Relaxed structures from a DFT study of these cases:
- a 2-atom Nb cluster on Mo(110)
- a single Nb adatom on Mo(110)
- a 3-atom Nb cluster on Mo(110)
- a 4-atom Nb cluster on Mo(110)
- a 5-atom Nb cluster on Mo(110)
- a 6-atom Nb cluster on Mo(110)

They can include metastable forms and reference structures, such as a clean host or a free molecule. Learned potentials proposed many of the starting structures, and made any amorphous part.

A slab (Mo96Nb), relaxed in r2SCAN+rVV10 with the first 48 atoms held:
97
Lattice="10.8887 -7.6995 0 7.2591 10.266 0 0 0 25.2" pbc="T T F"
Mo 7.259 -5.133 2
Mo 9.981 -5.133 2
Mo 3.63 -2.566 2
Mo 6.352 -2.566 2
Mo 9.074 -2.566 2
Mo 11.796 -2.566 2
Mo 0 0 2
Mo 2.722 0 2
Mo 5.444 0 2
Mo 8.166 0 2
Mo 10.889 0 2
Mo 13.611 0 2
Mo 1.815 2.566 2
Mo 4.537 2.566 2
Mo 7.259 2.566 2
Mo 9.981 2.566 2
Mo 12.704 2.566 2
Mo 15.426 2.566 2
Mo 3.63 5.133 2
Mo 6.352 5.133 2
Mo 9.074 5.133 2
Mo 11.796 5.133 2
Mo 5.444 7.7 2
Mo 8.166 7.7 2
Mo 9.074 -6.416 4.223
Mo 5.444 -3.85 4.223
Mo 8.166 -3.85 4.223
Mo 10.889 -3.85 4.223
Mo 1.815 -1.283 4.223
Mo 4.537 -1.283 4.223
Mo 7.259 -1.283 4.223
Mo 9.981 -1.283 4.223
Mo 12.704 -1.283 4.223
Mo 0.907 1.283 4.223
Mo 3.63 1.283 4.223
Mo 6.352 1.283 4.223
Mo 9.074 1.283 4.223
Mo 11.796 1.283 4.223
Mo 14.518 1.283 4.223
Mo 2.722 3.85 4.223
Mo 5.444 3.85 4.223
Mo 8.166 3.85 4.223
Mo 10.889 3.85 4.223
Mo 13.611 3.85 4.223
Mo 4.537 6.416 4.223
Mo 7.259 6.416 4.223
Mo 9.981 6.416 4.223
Mo 6.352 8.983 4.223
Mo 9.964 -5.157 6.434
Mo 9.062 -2.573 6.447
Mo 11.797 -2.567 6.415
Mo 10.891 0.013 6.447
Mo 13.628 0.024 6.434
Mo 1.813 2.554 6.447
Mo 3.641 5.139 6.447
Mo 3.631 -2.564 6.452
Mo 6.353 -2.565 6.452
Mo 2.723 0.002 6.453
Mo 5.445 0.001 6.455
Mo 8.176 -0.007 6.46
Mo 4.527 2.573 6.462
Mo 7.258 2.565 6.454
Mo 9.98 2.565 6.452
Mo 12.699 2.573 6.457
Mo 15.425 2.567 6.464
Mo 6.35 5.132 6.453
Mo 9.072 5.13 6.452
Mo 11.795 5.134 6.451
Mo 14.511 5.135 6.457
Mo 5.452 7.698 6.457
Mo 8.167 7.699 6.451
Mo 7.263 10.26 6.457
Mo 9.083 -6.402 8.564
Mo 10.875 -3.868 8.584
Mo 5.442 -3.849 8.587
Mo 8.142 -3.82 8.608
Mo 1.817 -1.284 8.587
Mo 4.54 -1.279 8.585
Mo 7.264 -1.276 8.602
Mo 12.716 -1.264 8.584
Mo 0.943 1.272 8.608
Mo 3.636 1.29 8.603
Mo 6.352 1.283 8.587
Mo 9.069 1.276 8.602
Mo 11.76 1.297 8.608
Mo 14.509 1.27 8.564
Mo 5.44 3.842 8.602
Mo 8.163 3.845 8.585
Mo 10.887 3.852 8.587
Mo 13.602 3.856 8.587
Mo 4.559 6.386 8.608
Mo 7.261 6.415 8.588
Mo 9.981 6.417 8.58
Mo 6.36 8.977 8.586
Mo 13.583 -3.83 8.69
Mo 10.009 -1.303 8.689
Nb 11.808 -2.574 10.48

A slab (Mo96Nb), relaxed in RPBE with the first 48 atoms held:
97
Lattice="10.9981 -7.7769 0 7.3321 10.3691 0 0 0 25.4533" pbc="T T F"
Mo 7.332 -5.185 2.02
Mo 10.081 -5.185 2.02
Mo 3.667 -2.592 2.02
Mo 6.416 -2.592 2.02
Mo 9.165 -2.592 2.02
Mo 11.915 -2.592 2.02
Mo 0 0 2.02
Mo 2.749 0 2.02
Mo 5.499 0 2.02
Mo 8.248 0 2.02
Mo 10.998 0 2.02
Mo 13.748 0 2.02
Mo 1.833 2.592 2.02
Mo 4.583 2.592 2.02
Mo 7.332 2.592 2.02
Mo 10.081 2.592 2.02
Mo 12.832 2.592 2.02
Mo 15.581 2.592 2.02
Mo 3.667 5.185 2.02
Mo 6.416 5.185 2.02
Mo 9.165 5.185 2.02
Mo 11.915 5.185 2.02
Mo 5.499 7.777 2.02
Mo 8.248 7.777 2.02
Mo 9.165 -6.481 4.265
Mo 5.499 -3.889 4.265
Mo 8.248 -3.889 4.265
Mo 10.998 -3.889 4.265
Mo 1.833 -1.296 4.265
Mo 4.583 -1.296 4.265
Mo 7.332 -1.296 4.265
Mo 10.081 -1.296 4.265
Mo 12.832 -1.296 4.265
Mo 0.916 1.296 4.265
Mo 3.667 1.296 4.265
Mo 6.416 1.296 4.265
Mo 9.165 1.296 4.265
Mo 11.915 1.296 4.265
Mo 14.664 1.296 4.265
Mo 2.749 3.889 4.265
Mo 5.499 3.889 4.265
Mo 8.248 3.889 4.265
Mo 10.998 3.889 4.265
Mo 13.748 3.889 4.265
Mo 4.583 6.48 4.265
Mo 7.332 6.48 4.265
Mo 10.081 6.48 4.265
Mo 6.416 9.073 4.265
Mo 10.064 -5.209 6.497
Mo 3.668 -2.59 6.518
Mo 6.417 -2.59 6.518
Mo 9.155 -2.599 6.515
Mo 11.915 -2.593 6.48
Mo 2.751 0.003 6.518
Mo 5.5 0.001 6.521
Mo 8.259 -0.008 6.528
Mo 11.001 0.011 6.515
Mo 13.765 0.025 6.497
Mo 1.83 2.58 6.514
Mo 4.572 2.6 6.528
Mo 7.331 2.591 6.521
Mo 10.08 2.59 6.518
Mo 12.826 2.598 6.522
Mo 15.58 2.593 6.529
Mo 3.676 5.191 6.514
Mo 6.413 5.183 6.518
Mo 9.163 5.182 6.518
Mo 11.914 5.185 6.516
Mo 14.657 5.187 6.522
Mo 5.506 7.775 6.522
Mo 8.249 7.776 6.517
Mo 7.336 10.363 6.522
Mo 9.175 -6.467 8.64
Mo 14.654 1.282 8.64
Mo 5.497 -3.887 8.665
Mo 8.223 -3.86 8.685
Mo 10.986 -3.905 8.673
Mo 1.835 -1.297 8.666
Mo 4.585 -1.292 8.664
Mo 7.34 -1.29 8.681
Mo 12.842 -1.279 8.674
Mo 0.952 1.283 8.685
Mo 3.67 1.305 8.681
Mo 6.416 1.296 8.666
Mo 9.162 1.287 8.68
Mo 11.879 1.311 8.685
Mo 5.492 3.882 8.681
Mo 8.245 3.884 8.664
Mo 10.996 3.89 8.665
Mo 13.74 3.894 8.663
Mo 4.607 6.452 8.685
Mo 7.334 6.48 8.666
Mo 10.081 6.481 8.658
Mo 6.423 9.068 8.663
Mo 13.721 -3.869 8.772
Mo 10.109 -1.315 8.77
Nb 11.923 -2.598 10.58

A slab (Mo96Nb), relaxed in PBEsol with the first 48 atoms held:
97
Lattice="10.8412 -7.6659 0 7.2275 10.2212 0 0 0 25.0901" pbc="T T F"
Mo 7.227 -5.111 1.991
Mo 9.938 -5.111 1.991
Mo 3.614 -2.555 1.991
Mo 6.324 -2.555 1.991
Mo 9.034 -2.555 1.991
Mo 11.745 -2.555 1.991
Mo 0 0 1.991
Mo 2.71 0 1.991
Mo 5.42 0 1.991
Mo 8.13 0 1.991
Mo 10.841 0 1.991
Mo 13.552 0 1.991
Mo 1.807 2.555 1.991
Mo 4.517 2.555 1.991
Mo 7.227 2.555 1.991
Mo 9.937 2.555 1.991
Mo 12.649 2.555 1.991
Mo 15.359 2.555 1.991
Mo 3.614 5.111 1.991
Mo 6.324 5.111 1.991
Mo 9.035 5.111 1.991
Mo 11.745 5.111 1.991
Mo 5.42 7.666 1.991
Mo 8.13 7.666 1.991
Mo 9.034 -6.388 4.205
Mo 5.42 -3.833 4.205
Mo 8.13 -3.833 4.205
Mo 10.841 -3.833 4.205
Mo 1.807 -1.277 4.205
Mo 4.517 -1.277 4.205
Mo 7.227 -1.278 4.205
Mo 9.938 -1.278 4.205
Mo 12.649 -1.277 4.205
Mo 0.903 1.277 4.205
Mo 3.614 1.277 4.205
Mo 6.324 1.277 4.205
Mo 9.034 1.277 4.205
Mo 11.745 1.277 4.205
Mo 14.455 1.277 4.205
Mo 2.71 3.833 4.205
Mo 5.42 3.833 4.205
Mo 8.13 3.833 4.205
Mo 10.841 3.833 4.205
Mo 13.552 3.833 4.205
Mo 4.517 6.388 4.205
Mo 7.227 6.388 4.205
Mo 9.938 6.388 4.205
Mo 6.324 8.944 4.205
Mo 7.221 -5.107 6.426
Mo 9.923 -5.131 6.405
Mo 3.615 -2.552 6.42
Mo 6.325 -2.553 6.42
Mo 9.024 -2.559 6.418
Mo 11.745 -2.555 6.383
Mo 0.005 -0.005 6.426
Mo 2.712 0.003 6.421
Mo 5.422 0.001 6.423
Mo 8.139 -0.006 6.429
Mo 10.842 0.011 6.418
Mo 13.566 0.021 6.405
Mo 1.807 2.545 6.418
Mo 4.509 2.561 6.429
Mo 7.227 2.554 6.423
Mo 9.936 2.553 6.42
Mo 12.643 2.56 6.426
Mo 15.358 2.556 6.432
Mo 3.624 5.115 6.418
Mo 6.322 5.109 6.421
Mo 9.032 5.108 6.42
Mo 11.743 5.112 6.418
Mo 5.427 7.663 6.426
Mo 8.132 7.665 6.419
Mo 9.042 -6.376 8.52
Mo 10.826 -3.853 8.541
Mo 1.808 -1.279 8.543
Mo 4.519 -1.275 8.54
Mo 12.662 -1.256 8.541
Mo 6.325 1.277 8.542
Mo 14.446 1.266 8.52
Mo 8.129 3.83 8.54
Mo 10.84 3.836 8.543
Mo 13.544 3.838 8.54
Mo 7.229 6.388 8.543
Mo 9.937 6.388 8.535
Mo 12.645 6.388 8.543
Mo 6.331 8.938 8.54
Mo 8.101 -3.807 8.563
Mo 13.531 -3.818 8.636
Mo 7.232 -1.273 8.557
Mo 9.96 -1.293 8.638
Mo 0.938 1.26 8.563
Mo 3.618 1.284 8.557
Mo 9.031 1.271 8.556
Mo 11.71 1.297 8.563
Mo 5.416 3.827 8.557
Mo 4.545 6.362 8.564
Nb 11.751 -2.56 10.416

A slab (Mo96Nb2), relaxed in r2SCAN+rVV10 with the first 48 atoms held:
98
Lattice="10.8887 -7.6995 0 7.2591 10.266 0 0 0 25.2" pbc="T T F"
Mo 7.259 -5.133 2
Mo 9.981 -5.133 2
Mo 3.63 -2.566 2
Mo 6.352 -2.566 2
Mo 9.074 -2.566 2
Mo 11.796 -2.566 2
Mo 0 0 2
Mo 2.722 0 2
Mo 5.444 0 2
Mo 8.166 0 2
Mo 10.889 0 2
Mo 13.611 0 2
Mo 1.815 2.566 2
Mo 4.537 2.566 2
Mo 7.259 2.566 2
Mo 9.981 2.566 2
Mo 12.704 2.566 2
Mo 15.426 2.566 2
Mo 3.63 5.133 2
Mo 6.352 5.133 2
Mo 9.074 5.133 2
Mo 11.796 5.133 2
Mo 5.444 7.7 2
Mo 8.166 7.7 2
Mo 9.074 -6.416 4.223
Mo 5.444 -3.85 4.223
Mo 8.166 -3.85 4.223
Mo 10.889 -3.85 4.223
Mo 1.815 -1.283 4.223
Mo 4.537 -1.283 4.223
Mo 7.259 -1.283 4.223
Mo 9.981 -1.283 4.223
Mo 12.704 -1.283 4.223
Mo 0.907 1.283 4.223
Mo 3.63 1.283 4.223
Mo 6.352 1.283 4.223
Mo 9.074 1.283 4.223
Mo 11.796 1.283 4.223
Mo 14.518 1.283 4.223
Mo 2.722 3.85 4.223
Mo 5.444 3.85 4.223
Mo 8.166 3.85 4.223
Mo 10.889 3.85 4.223
Mo 13.611 3.85 4.223
Mo 4.537 6.416 4.223
Mo 7.259 6.416 4.223
Mo 9.981 6.416 4.223
Mo 6.352 8.983 4.223
Mo 11.779 -2.583 6.437
Mo 14.499 -2.589 6.442
Mo 0.017 0.016 6.437
Mo 8.168 0.003 6.449
Mo 13.61 0.002 6.43
Mo 15.445 2.589 6.442
Mo 5.445 7.698 6.43
Mo 10.887 7.696 6.449
Mo 7.256 -5.13 6.458
Mo 9.975 -5.126 6.464
Mo 6.351 -2.566 6.451
Mo 9.07 -2.567 6.453
Mo 2.726 0.001 6.453
Mo 5.445 -0.001 6.451
Mo 10.879 -0.006 6.45
Mo 1.821 2.559 6.464
Mo 4.539 2.563 6.458
Mo 7.26 2.564 6.452
Mo 9.984 2.566 6.455
Mo 12.703 2.572 6.455
Mo 6.352 5.127 6.455
Mo 9.071 5.134 6.455
Mo 11.795 5.135 6.452
Mo 8.176 7.705 6.45
Mo 5.444 -3.838 8.585
Mo 8.16 -3.844 8.59
Mo 10.903 -3.814 8.568
Mo 4.533 -1.288 8.582
Mo 7.263 -1.279 8.582
Mo 9.962 -1.261 8.596
Mo 12.738 -1.267 8.62
Mo 0.893 1.248 8.568
Mo 3.636 1.278 8.59
Mo 6.352 1.272 8.585
Mo 9.1 1.288 8.603
Mo 14.515 1.329 8.65
Mo 17.206 1.267 8.62
Mo 2.742 3.841 8.593
Mo 5.484 3.837 8.615
Mo 8.168 3.845 8.6
Mo 10.887 3.855 8.6
Mo 13.571 3.862 8.615
Mo 16.313 3.859 8.593
Mo 4.54 6.371 8.65
Mo 9.955 6.411 8.603
Mo 9.093 8.96 8.596
Mo 11.776 1.289 8.654
Mo 7.279 6.411 8.654
Nb 13.667 0.018 10.607
Nb 16.277 -0.018 10.607

A slab (Mo96Nb2), relaxed in RPBE with the first 48 atoms held:
98
Lattice="10.9981 -7.7769 0 7.3321 10.3691 0 0 0 25.4533" pbc="T T F"
Mo 7.332 -5.185 2.02
Mo 10.081 -5.185 2.02
Mo 3.667 -2.592 2.02
Mo 6.416 -2.592 2.02
Mo 9.165 -2.592 2.02
Mo 11.915 -2.592 2.02
Mo 0 0 2.02
Mo 2.749 0 2.02
Mo 5.499 0 2.02
Mo 8.248 0 2.02
Mo 10.998 0 2.02
Mo 13.748 0 2.02
Mo 1.833 2.592 2.02
Mo 4.583 2.592 2.02
Mo 7.332 2.592 2.02
Mo 10.081 2.592 2.02
Mo 12.832 2.592 2.02
Mo 15.581 2.592 2.02
Mo 3.667 5.185 2.02
Mo 6.416 5.185 2.02
Mo 9.165 5.185 2.02
Mo 11.915 5.185 2.02
Mo 5.499 7.777 2.02
Mo 8.248 7.777 2.02
Mo 9.165 -6.481 4.265
Mo 5.499 -3.889 4.265
Mo 8.248 -3.889 4.265
Mo 10.998 -3.889 4.265
Mo 1.833 -1.296 4.265
Mo 4.583 -1.296 4.265
Mo 7.332 -1.296 4.265
Mo 10.081 -1.296 4.265
Mo 12.832 -1.296 4.265
Mo 0.916 1.296 4.265
Mo 3.667 1.296 4.265
Mo 6.416 1.296 4.265
Mo 9.165 1.296 4.265
Mo 11.915 1.296 4.265
Mo 14.664 1.296 4.265
Mo 2.749 3.889 4.265
Mo 5.499 3.889 4.265
Mo 8.248 3.889 4.265
Mo 10.998 3.889 4.265
Mo 13.748 3.889 4.265
Mo 4.583 6.48 4.265
Mo 7.332 6.48 4.265
Mo 10.081 6.48 4.265
Mo 6.416 9.073 4.265
Mo 7.329 -5.182 6.522
Mo 10.075 -5.177 6.529
Mo 6.414 -2.591 6.517
Mo 9.161 -2.592 6.518
Mo 11.898 -2.607 6.501
Mo 14.643 -2.614 6.506
Mo 0.017 0.015 6.501
Mo 2.754 -0.001 6.518
Mo 5.5 -0.001 6.517
Mo 8.251 0.004 6.514
Mo 10.991 -0.006 6.517
Mo 13.749 0.002 6.498
Mo 1.839 2.585 6.529
Mo 4.585 2.589 6.522
Mo 7.334 2.591 6.518
Mo 10.085 2.591 6.52
Mo 12.833 2.596 6.522
Mo 15.602 2.614 6.506
Mo 6.414 5.181 6.522
Mo 9.161 5.186 6.521
Mo 11.913 5.186 6.518
Mo 5.498 7.775 6.498
Mo 8.256 7.783 6.517
Mo 10.995 7.773 6.514
Mo 11.012 -3.852 8.643
Mo 0.903 1.26 8.643
Mo 5.499 -3.876 8.664
Mo 8.241 -3.882 8.666
Mo 4.578 -1.302 8.66
Mo 7.336 -1.29 8.66
Mo 10.065 -1.275 8.674
Mo 12.869 -1.278 8.709
Mo 3.674 1.289 8.666
Mo 6.415 1.283 8.664
Mo 9.192 1.299 8.681
Mo 11.894 1.306 8.735
Mo 14.658 1.341 8.744
Mo 17.376 1.278 8.708
Mo 2.768 3.877 8.666
Mo 5.536 3.876 8.69
Mo 8.249 3.884 8.678
Mo 10.997 3.893 8.678
Mo 13.71 3.901 8.69
Mo 16.479 3.899 8.666
Mo 4.588 6.436 8.744
Mo 7.352 6.471 8.735
Mo 10.055 6.478 8.681
Mo 9.182 9.052 8.674
Nb 13.806 0.013 10.715
Nb 16.439 -0.013 10.715

A slab (Mo96Nb2), relaxed in PBEsol with the first 48 atoms held:
98
Lattice="10.8412 -7.6659 0 7.2275 10.2212 0 0 0 25.0901" pbc="T T F"
Mo 7.227 -5.111 1.991
Mo 9.938 -5.111 1.991
Mo 3.614 -2.555 1.991
Mo 6.324 -2.555 1.991
Mo 9.034 -2.555 1.991
Mo 11.745 -2.555 1.991
Mo 0 0 1.991
Mo 2.71 0 1.991
Mo 5.42 0 1.991
Mo 8.13 0 1.991
Mo 10.841 0 1.991
Mo 13.552 0 1.991
Mo 1.807 2.555 1.991
Mo 4.517 2.555 1.991
Mo 7.227 2.555 1.991
Mo 9.937 2.555 1.991
Mo 12.649 2.555 1.991
Mo 15.359 2.555 1.991
Mo 3.614 5.111 1.991
Mo 6.324 5.111 1.991
Mo 9.035 5.111 1.991
Mo 11.745 5.111 1.991
Mo 5.42 7.666 1.991
Mo 8.13 7.666 1.991
Mo 9.034 -6.388 4.205
Mo 5.42 -3.833 4.205
Mo 8.13 -3.833 4.205
Mo 10.841 -3.833 4.205
Mo 1.807 -1.277 4.205
Mo 4.517 -1.277 4.205
Mo 7.227 -1.278 4.205
Mo 9.938 -1.278 4.205
Mo 12.649 -1.277 4.205
Mo 0.903 1.277 4.205
Mo 3.614 1.277 4.205
Mo 6.324 1.277 4.205
Mo 9.034 1.277 4.205
Mo 11.745 1.277 4.205
Mo 14.455 1.277 4.205
Mo 2.71 3.833 4.205
Mo 5.42 3.833 4.205
Mo 8.13 3.833 4.205
Mo 10.841 3.833 4.205
Mo 13.552 3.833 4.205
Mo 4.517 6.388 4.205
Mo 7.227 6.388 4.205
Mo 9.938 6.388 4.205
Mo 6.324 8.944 4.205
Mo 7.224 -5.108 6.425
Mo 9.932 -5.103 6.433
Mo 6.323 -2.554 6.419
Mo 9.031 -2.553 6.421
Mo 11.731 -2.566 6.407
Mo 14.437 -2.574 6.412
Mo 0.013 0.011 6.407
Mo 2.713 -0.002 6.422
Mo 5.422 -0.001 6.419
Mo 8.134 0.004 6.418
Mo 10.835 -0.004 6.42
Mo 13.552 0.004 6.401
Mo 1.813 2.548 6.433
Mo 4.521 2.553 6.425
Mo 7.229 2.554 6.42
Mo 9.94 2.555 6.422
Mo 12.647 2.56 6.424
Mo 15.376 2.574 6.412
Mo 6.325 5.106 6.424
Mo 9.032 5.111 6.422
Mo 11.743 5.112 6.42
Mo 5.42 7.662 6.401
Mo 8.137 7.67 6.42
Mo 10.838 7.662 6.418
Mo 9.015 -6.372 8.546
Mo 5.42 -3.819 8.541
Mo 8.124 -3.824 8.544
Mo 10.853 -3.799 8.523
Mo 4.515 -1.281 8.538
Mo 7.23 -1.274 8.538
Mo 0.891 1.244 8.523
Mo 3.62 1.268 8.544
Mo 6.324 1.264 8.541
Mo 2.729 3.816 8.546
Mo 9.921 -1.257 8.553
Mo 12.681 -1.264 8.58
Mo 9.057 1.277 8.555
Mo 11.723 1.291 8.606
Mo 14.45 1.327 8.605
Mo 17.132 1.264 8.579
Mo 5.456 3.814 8.567
Mo 8.132 3.829 8.554
Mo 10.84 3.837 8.554
Mo 13.516 3.852 8.567
Mo 4.522 6.339 8.605
Mo 7.249 6.375 8.606
Mo 9.915 6.388 8.555
Mo 9.051 8.924 8.553
Nb 13.615 0.009 10.549
Nb 16.198 -0.009 10.549

A slab (Mo96Nb3), relaxed in r2SCAN+rVV10 with the first 48 atoms held:
99
Lattice="10.8887 -7.6995 0 7.2591 10.266 0 0 0 25.2" pbc="T T F"
Mo 7.259 -5.133 2
Mo 9.981 -5.133 2
Mo 3.63 -2.566 2
Mo 6.352 -2.566 2
Mo 9.074 -2.566 2
Mo 11.796 -2.566 2
Mo 0 0 2
Mo 2.722 0 2
Mo 5.444 0 2
Mo 8.166 0 2
Mo 10.889 0 2
Mo 13.611 0 2
Mo 1.815 2.566 2
Mo 4.537 2.566 2
Mo 7.259 2.566 2
Mo 9.981 2.566 2
Mo 12.704 2.566 2
Mo 15.426 2.566 2
Mo 3.63 5.133 2
Mo 6.352 5.133 2
Mo 9.074 5.133 2
Mo 11.796 5.133 2
Mo 5.444 7.7 2
Mo 8.166 7.7 2
Mo 9.074 -6.416 4.223
Mo 5.444 -3.85 4.223
Mo 8.166 -3.85 4.223
Mo 10.889 -3.85 4.223
Mo 1.815 -1.283 4.223
Mo 4.537 -1.283 4.223
Mo 7.259 -1.283 4.223
Mo 9.981 -1.283 4.223
Mo 12.704 -1.283 4.223
Mo 0.907 1.283 4.223
Mo 3.63 1.283 4.223
Mo 6.352 1.283 4.223
Mo 9.074 1.283 4.223
Mo 11.796 1.283 4.223
Mo 14.518 1.283 4.223
Mo 2.722 3.85 4.223
Mo 5.444 3.85 4.223
Mo 8.166 3.85 4.223
Mo 10.889 3.85 4.223
Mo 13.611 3.85 4.223
Mo 4.537 6.416 4.223
Mo 7.259 6.416 4.223
Mo 9.981 6.416 4.223
Mo 6.352 8.983 4.223
Mo 3.637 -2.55 6.421
Mo 9.074 -2.569 6.449
Mo 11.795 -2.566 6.449
Mo 2.737 0.02 6.445
Mo 10.891 0 6.449
Mo 6.338 5.112 6.445
Mo 9.061 5.121 6.421
Mo 11.804 5.128 6.445
Mo 8.159 7.705 6.432
Mo 7.259 -5.133 6.455
Mo 9.978 -5.133 6.45
Mo 12.701 -5.129 6.455
Mo 6.366 -2.556 6.451
Mo 14.514 -2.566 6.455
Mo 0.003 0.006 6.459
Mo 5.461 0.01 6.451
Mo 8.17 -0.003 6.457
Mo 13.61 0.003 6.45
Mo 7.255 2.547 6.451
Mo 9.976 2.55 6.451
Mo 4.527 2.574 6.467
Mo 12.704 2.566 6.455
Mo 15.423 2.569 6.453
Mo 5.44 7.694 6.459
Mo 11.761 -6.411 8.602
Mo 8.164 -3.852 8.601
Mo 10.886 -3.847 8.587
Mo 13.594 -3.838 8.591
Mo 4.53 -1.28 8.609
Mo 7.272 -1.305 8.601
Mo 9.988 -1.288 8.582
Mo 12.699 -1.281 8.587
Mo 15.408 -1.252 8.602
Mo 3.597 1.28 8.589
Mo 6.361 1.277 8.567
Mo 9.099 1.278 8.601
Mo 11.797 1.286 8.601
Mo 14.521 1.289 8.609
Mo 17.2 1.312 8.63
Mo 13.627 3.838 8.613
Mo 16.329 3.845 8.609
Mo 5.437 3.881 8.589
Mo 8.161 3.855 8.609
Mo 10.011 6.395 8.6
Mo 5.479 -3.854 8.652
Mo 10.904 3.818 8.652
Mo 7.265 6.417 8.682
Mo 9.075 8.976 8.682
Nb 9.214 5.161 10.624
Nb 10.91 7.555 10.624
Nb 8.169 7.697 10.683

A slab (Mo96Nb3), relaxed in RPBE with the first 48 atoms held:
99
Lattice="10.9981 -7.7769 0 7.3321 10.3691 0 0 0 25.4533" pbc="T T F"
Mo 7.332 -5.185 2.02
Mo 10.081 -5.185 2.02
Mo 3.667 -2.592 2.02
Mo 6.416 -2.592 2.02
Mo 9.165 -2.592 2.02
Mo 11.915 -2.592 2.02
Mo 0 0 2.02
Mo 2.749 0 2.02
Mo 5.499 0 2.02
Mo 8.248 0 2.02
Mo 10.998 0 2.02
Mo 13.748 0 2.02
Mo 1.833 2.592 2.02
Mo 4.583 2.592 2.02
Mo 7.332 2.592 2.02
Mo 10.081 2.592 2.02
Mo 12.832 2.592 2.02
Mo 15.581 2.592 2.02
Mo 3.667 5.185 2.02
Mo 6.416 5.185 2.02
Mo 9.165 5.185 2.02
Mo 11.915 5.185 2.02
Mo 5.499 7.777 2.02
Mo 8.248 7.777 2.02
Mo 9.165 -6.481 4.265
Mo 5.499 -3.889 4.265
Mo 8.248 -3.889 4.265
Mo 10.998 -3.889 4.265
Mo 1.833 -1.296 4.265
Mo 4.583 -1.296 4.265
Mo 7.332 -1.296 4.265
Mo 10.081 -1.296 4.265
Mo 12.832 -1.296 4.265
Mo 0.916 1.296 4.265
Mo 3.667 1.296 4.265
Mo 6.416 1.296 4.265
Mo 9.165 1.296 4.265
Mo 11.915 1.296 4.265
Mo 14.664 1.296 4.265
Mo 2.749 3.889 4.265
Mo 5.499 3.889 4.265
Mo 8.248 3.889 4.265
Mo 10.998 3.889 4.265
Mo 13.748 3.889 4.265
Mo 4.583 6.48 4.265
Mo 7.332 6.48 4.265
Mo 10.081 6.48 4.265
Mo 6.416 9.073 4.265
Mo 7.33 -5.185 6.521
Mo 10.078 -5.186 6.516
Mo 12.828 -5.181 6.52
Mo 3.672 -2.575 6.485
Mo 6.428 -2.581 6.517
Mo 9.165 -2.595 6.514
Mo 11.913 -2.591 6.514
Mo 14.66 -2.591 6.52
Mo 0.006 0.004 6.526
Mo 2.767 0.019 6.509
Mo 5.516 0.01 6.515
Mo 8.254 -0.004 6.521
Mo 11.001 0.001 6.514
Mo 13.748 0.003 6.516
Mo 4.572 2.6 6.532
Mo 7.328 2.573 6.515
Mo 10.075 2.577 6.517
Mo 12.831 2.594 6.521
Mo 15.579 2.594 6.518
Mo 6.403 5.161 6.509
Mo 9.15 5.173 6.485
Mo 11.919 5.181 6.513
Mo 5.497 7.77 6.526
Mo 8.243 7.781 6.499
Mo 6.426 1.289 8.639
Mo 11.884 -6.476 8.679
Mo 5.533 -3.892 8.73
Mo 8.246 -3.888 8.678
Mo 10.994 -3.884 8.666
Mo 13.728 -3.875 8.667
Mo 4.572 -1.297 8.696
Mo 7.345 -1.318 8.677
Mo 10.09 -1.302 8.662
Mo 12.826 -1.294 8.666
Mo 15.566 -1.269 8.679
Mo 3.634 1.292 8.663
Mo 9.19 1.291 8.677
Mo 11.913 1.298 8.678
Mo 14.668 1.3 8.685
Mo 17.373 1.325 8.709
Mo 5.492 3.92 8.663
Mo 8.246 3.899 8.696
Mo 11.013 3.858 8.73
Mo 13.762 3.878 8.689
Mo 16.494 3.883 8.685
Mo 10.111 6.46 8.695
Mo 7.339 6.485 8.774
Mo 9.164 9.065 8.774
Nb 9.299 5.22 10.732
Nb 11.01 7.637 10.732
Nb 8.255 7.772 10.794
